formula; space group; case; method; remark; result
cubic yttrium(III) oxide; Ia-3; N-Si pair (NO–SiY), charge-state-specific ground-state geometry; DFT (r2SCAN); not checked against measurements; "lowest principal value of the elastic dipole (positive if it expands the crystal) (charge -2, Fermi level at the valence band top) -3.6 eV; middle principal value of the elastic dipole (positive if it expands the crystal) (charge -2, Fermi level at the valence band top) -1.5 eV; highest principal value of the elastic dipole (positive if it expands the crystal) (charge -2, Fermi level at the valence band top) 12.0 eV"
ordered Hf0.5Zr0.5O2; Pc; F-F pair (FO–FO), polar orthorhombic phase, Hf and Zr in alternate (001) planes, charge -1, spin 1/2, on the O site with 1 Hf and 2 Zr at a mean 2.11 Å and the O site with 1 Hf and 2 Zr at a mean 2.11 Å, about C1 symmetry, nucleus: Hf with 7 O at 2.04 to 2.26 Å, 5.79 Å from the atom with the most spin; hybrid DFT (HSE06); "hardly checked against measurements for such a metal; this charge is never the stable one; the isotropic part lacks core polarization"; "principal ¹⁷⁷Hf hyperfine value (smallest in size) 17.2 MHz; principal ¹⁷⁷Hf hyperfine value (middle in size) 17.6 MHz; principal ¹⁷⁷Hf hyperfine value (largest in size) 18.9 MHz"
O-covered Ir(111) (0.25 ML, fcc sites, 2×2); -; C atom (bonded to 3 C and Ir) of intact adsorbed (1,5-cyclooctadiene)(ethylcyclopentadienyl)iridium, at a coverage of 0.98/nm²; PBEsol ΔSCF on r2SCAN+rVV10 geometries; not checked against measurements; core-level C 1s binding-energy shift (relative to C bonded to 3 C and Ir in gaseous Ir(EtCp)(cod), after adding the adsorbate-free surface's work function) 0.55 eV
F2 adsorbed on Ge(100)-(2×1), with one OH and one H on each dimer, and every OH on the same side of the row; -; coverage 0.78 per nm², reacted: split into 2 × F (on Ge), 1 F-F bond opened; RPBE-D3//r2SCAN+rVV10; not checked against measurements; reactive adsorption energy from the gas (negative if exothermic) -5.88 eV